Computed values

HSE06 hybrid DFT gives Cu2 In1 S1 Se2 (C2/m, #12) a formation energy from the elements of -0.42 eV atom⁻¹. HSE06 hybrid DFT predicts that Ag2MgGaF7 (Imma) has a calculated bandgap of 3.81 eV. r2SCAN+rVV10 predicts that Hf2TiC2 (C2/m) has a density of 10.23 g/cm^3, an energy relative to the most stable decomposition products of 50 meV per atom, a cohesive energy of the solid of 7.63 eV atom⁻¹ and a total density of states (TDOS) at EF of 0.33 per eV per atom. r2SCAN+rVV10 gives FeSi-type RhSn (treated as non-magnetic) a density of 10.84 g/cm^3, a cohesive energy of the solid of 5.10 eV atom⁻¹ and a total density of states (TDOS) at EF of 0.214 per eV per atom.